DFT results

Compound & Symmetry & Theory & Result \\
\hline
RhPt2 & Immm & r2SCAN+SOC & orbital moment per Rh atom (M ∥ c) 0.033 μ_B; orbital moment per Pt atom (M ∥ c) 0.092 μ_B; orbital magnetic moment of rhodium with spins along the b axis 0.056 μ_B; orbital magnetic moment of platinum with spins along the b axis 0.090 μ_B \\
LiNbO3-type FeScO3 & - & r2SCAN+SOC & orbital moment per Fe atom (M ∥ c) 0.016 μ_B; m_orb(Fe) for M ∥ a 0.016 μ_B \\
TaVO4 & P2/c & r2SCAN+SOC & μ_orb of V (spins ∥ [1 0 0.65]) -0.044 μ_B \\
MnIr5Ga4 & P4/mmm & r2SCAN+SOC & orbital moment per Mn atom (M ∥ c) 0.050 μ_B; m_orb(Mn) for M ∥ a 0.048 μ_B \\
YFeAl & Imma & r2SCAN+SOC & μ_orb of Y (spins ∥ [0 1 −0.45]) -0.006 μ_B; μ_orb of Fe (spins ∥ [0 1 −0.45]) 0.061 μ_B; μ_orb of Al (spins ∥ [0 1 −0.45]) -0.004 μ_B; μ_orb of Y (spins ∥ [0 0.86 1]) -0.001 μ_B; μ_orb of Fe (spins ∥ [0 0.86 1]) 0.056 μ_B; μ_orb of Al (spins ∥ [0 0.86 1]) 0.000 μ_B \\
Fe6NiPt & Cmmm & r2SCAN+SOC & orbital moment per Pt atom (M ∥ c) 0.114 μ_B; orbital magnetic moment of platinum with spins along the b axis 0.117 μ_B \\
CrFe2Rh3 & Cmmm & r2SCAN+SOC & orbital moment per Cr atom (M ∥ c) 0.006 μ_B; m_orb(Cr) for M ∥ a 0.014 μ_B \\
FeNi3 & C2/m & r2SCAN+SOC & μ_orb of Fe (spins ∥ [−0.91 0 1]) 0.055 μ_B; orbital magnetic moment of iron with spins along the b axis 0.051 μ_B \\
Fe3Rh4Ga & P4/mmm & r2SCAN+SOC & orbital moment per Rh atom (M ∥ c) 0.047 μ_B; m_orb(Rh) for M ∥ a 0.047 μ_B \\
Y2CrGaC & P4/mmm & r2SCAN+SOC & orbital moment per Cr atom (M ∥ c) -0.015 μ_B \\
NiAgAu & P4/nmm & r2SCAN+SOC & orbital moment per Ni atom (M ∥ c) 0.064 μ_B \\
Ni2RhPt8 & C2/m & r2SCAN+SOC & μ_orb of Ni (spins ∥ [−0.18 0 1]) 0.005 μ_B; μ_orb of Rh (spins ∥ [−0.18 0 1]) 0.003 μ_B; orbital magnetic moment of nickel with spins along the b axis 0.009 μ_B; orbital magnetic moment of rhodium with spins along the b axis 0.010 μ_B \\
NiIr2 & Cmcm & r2SCAN+SOC & orbital magnetic moment of nickel with spins along the b axis -0.007 μ_B; orbital magnetic moment of iridium with spins along the b axis 0.023 μ_B; m_orb(Ni) for M ∥ a 0.005 μ_B; m_orb(Ir) for M ∥ a 0.016 μ_B \\
W2CoPt & I4/mmm & r2SCAN+SOC & orbital moment per Co atom (M ∥ c) 0.020 μ_B \\
Y2CoIr4Si3 & P-4m2 & r2SCAN+SOC & orbital moment per Y atom (M ∥ c) -0.021 μ_B; m_orb(Y) for M ∥ a -0.005 μ_B \\
Sc2TiCo3 & Cmmm & r2SCAN+SOC & orbital moment per Sc atom (M ∥ c) -0.009 μ_B; orbital moment per Ti atom (M ∥ c) -0.016 μ_B; m_orb(Sc) for M ∥ a -0.009 μ_B; m_orb(Ti) for M ∥ a -0.016 μ_B \\
EuMn(CO3)2 & R-3 & r2SCAN+SOC & orbital moment per Eu atom (M ∥ c) -0.018 μ_B; orbital moment per Mn atom (M ∥ c) 0.001 μ_B; m_orb(Eu) for M ∥ a -0.016 μ_B; m_orb(Mn) for M ∥ a 0.002 μ_B \\
ScMnC2 & P6_3/mmc & r2SCAN+SOC & orbital moment per Mn atom (M ∥ c) 0.000 μ_B; m_orb(Mn) for M ∥ a 0.004 μ_B \\
Fe5SiB2 & I4/mcm & r2SCAN+SOC & orbital moment per B atom (M ∥ c) -0.002 μ_B; m_orb(B) for M ∥ a -0.002 μ_B \\
Zr3CoIr & C2/m & r2SCAN+SOC & orbital magnetic moment of cobalt with spins along the b axis 0.018 μ_B; μ_orb of Co (spins ∥ [0.95 0 1]) 0.023 μ_B; μ_orb of Ir (spins ∥ [0.95 0 1]) 0.004 μ_B \\
V2MnB2 & Immm & r2SCAN+SOC & m_orb(Mn) for M ∥ a 0.008 μ_B; orbital moment per Mn atom (M ∥ c) 0.002 μ_B \\
MnNbS4 & P2/m & r2SCAN+SOC & μ_orb of Nb (spins ∥ [1 0 0.64]) -0.007 μ_B \\
Fe3Pt2 & Fdd2 & r2SCAN+SOC & m_orb(Pt) for M ∥ a 0.106 μ_B; orbital magnetic moment of platinum with spins along the b axis 0.099 μ_B \\
Sc2Co3Si & P6_3/mmc & r2SCAN+SOC & orbital moment per Sc atom (M ∥ c) -0.010 μ_B \\
V3CrFe2 & Cmmm & r2SCAN+SOC & orbital moment per Cr atom (M ∥ c) -0.004 μ_B; m_orb(Cr) for M ∥ a -0.004 μ_B \\
La2CrSi2 & C2/m & r2SCAN+SOC & μ_orb of Cr (spins ∥ [1 0 −0.30]) -0.026 μ_B \\
MgVCl4 & P2/m & r2SCAN+SOC & μ_orb of V (spins ∥ [−0.01 0 1]) -0.022 μ_B \\
Au2MnAl & P4/mmm & r2SCAN+SOC & orbital moment per Mn atom (M ∥ c) -0.008 μ_B; μ_orb of Mn (spins ∥ [110]) -0.009 μ_B \\
FeMoTe2 & P3m1 & r2SCAN+SOC & μ_orb of Fe (spins ∥ [0.50 1 0.05]) 0.069 μ_B; μ_orb of Mo (spins ∥ [0.50 1 0.05]) 0.001 μ_B \\
ZnCrTeO6 & P-31c & r2SCAN+SOC & μ_orb of Cr (spins ∥ [043]) -0.031 μ_B \\
YCr2Si2 & I4/mmm & r2SCAN+SOC & orbital moment per Cr atom (M ∥ c) -0.011 μ_B; m_orb(Cr) for M ∥ a -0.012 μ_B \\
VMnRuIr & F-43m & r2SCAN+SOC & μ_orb of Ru (spins ∥ [110]) 0.005 μ_B; μ_orb of Ir (spins ∥ [110]) 0.016 μ_B \\